Simulation summary

We ran transition-state theory on optB88-vdW//r2SCAN+rVV10 (no better than guessing on published processes) on the initial uptake of bis(tert-butylimido)bis(dimethylamido)molybdenum after the inhibitor (dimethylamino)trimethylsilane (100 Pa; a full layer wherever it stays) on bare Mo(110) vs. a-SiO2 (4.1 OH/nm²) (precursor gas at 10 Pa) (remark: r2SCAN+rVV10 missed its lab check on sticking probabilities; first steps on ideal surfaces, not a film's selectivity; one patch of a glass that a learned potential made; the slab has a lower form; this approach missed its lab check on selectivity; uptake on Mo(110) may be too low; uptake on SiO2 is rough) and found that its log10 of the relative uptake rate on Mo(110) versus SiO2 at 150 °C is 12.4 and its log10 of the relative uptake rate on Mo(110) versus SiO2 at 250 °C is 9.8.